- PtAu, (110) film, about 12 Å thick ({100} on the underlying cubic axes), with Pd for the outermost Au: PW91 work function 5.43 eV
- SrMgSe₂ (space group R-3m, rhombohedral), silver dopant on a strontium site (AgSr), under -1.5% of biaxial strain in the (0001) plane ({111} on the underlying cubic axes), 1 in 7: PBE+D3 (remark: doubtful) net spin moment of the cell 0.004 μB, largest spin moment on one atom 0.000 μB